Simulation summary

Y5Pt2In in I4/mcm / r2SCAN meta-GGA / E_form -0.91 eV/atom